Q: What does r2SCAN+rVV10 give for the neutral Vac_{As} defect in tetragonal Al4AsSb3 in I-42m (32-atom supercell) (remark: doubtful)?
A: The net spin moment of the cell is 0.333 μB and the largest spin moment on one atom is 0.052 μB.

Q: What does r²SCAN give for Nb3CoRu2Si3 in Amm2?
A: The mean distance from Co to its 12 nearest neighbours is 2.691 Å.

Task: estimate the B3LYP result for the Pt_{Ge} defect in alpha-germanium selenide in Pnma (12.5% Pt doping) (remark: doubtful: the step to a band edge, which was taken from another method's bands, may not hold here).
Answer: calculated widest gap near the Fermi level 1.617 eV and calculated gap between filled and empty levels 1.617 eV
In experiments on undoped GeSe (orthorhombic, Pnma), the band gap is 1.1 eV (indirect).

Q: What does HSE06 give for a neutral Mg-on-Cu antisite (14-fold site) in Mg5RhCu4 in P4/mmm (40-atom cell, from the pure elements) (remark: doubtful: it includes the strain energy of another functional's geometry)?
A: The formation energy is 0.6 eV.

Q: What does PBEsol give for Te substituting for S (site 4 of 4) in weissbergite (TlSbS2) in P-1 (1 in 16)?
A: The lattice constant a is 6.068 Å, the lattice constant b is 6.327 Å, the lattice constant c is 11.79 Å, the mean distance from the doped site to its nearest neighbour is 2.861 Å and the change in volume per atom is 1.720 %.

Task: estimate the SOGGA result for the tetragonal HfPtPdCu(100) surface in I-4m2 (7.9 Å thick layer) (remark: doubtful: it includes the strain energy of another functional's geometry).
Answer: surface energy 2.5 J/m2

Q: What does LDA give for the (110) surface of FeNiZn2 in P4/mmm (5.5 Å film) (remark: doubtful: it includes the strain energy of another functional's geometry)?
A: The surface energy is 2.6 J/m2.

Q: What does r²SCAN give for the monoclinic potassium pentaselenide(010) surface in C2/m (12.4 Å thick layer)?
A: The surface energy is 0.3 J/m2.

Q: What does LAK give for hexagonal AuCu2Sn3 in P6_3/mmc?
A: The density of states within about 0.4 eV of the Fermi level is 0.327 states/eV per atom.

Task: estimate the PBEsol result for the tetragonal RhAuCu2(110) surface in P4/mmm (3.9 Å thick layer).
Answer: surface energy 1.8 J/m2

Q: What does vdW-DF2 give for the (110) surface of MgCN2 in I-42d (6.3 Å film)?
A: The electron affinity is 2.3 eV.

Task: estimate the HSE06 result for the pyrite-type SiN2(001) surface (4.4 Å thick layer).
Answer: surface energy 2.3 J/m2

Task: estimate the HSEsol result for the (100) surface of Rh2AgGa2 in P4/mbm (3.5 Å film).
Answer: work function 4.2 eV

Task: estimate the rev-vdW-DF2 result for the neutral Vac_{Ta} defect in tetragonal ZrTaSi in P4/nmm (24-atom supercell, elemental reference states) (remark: doubtful: it includes the strain energy of another functional's geometry).
Answer: formation energy 2.2 eV

Q: What does PET-OMat-S (machine-learned potential) give for tetragonal Zr4AuGa in P4/mcc (remark: without LO-TO splitting)?
A: The highest zone-center phonon is 212 cm-1.

Q: What does r²SCAN give for Ba substituting for Gd in GdVO4 in I41/amd (1 in 6)?
A: The net spin moment of the cell is 34 μB and the largest spin moment on one atom is 6.940 μB.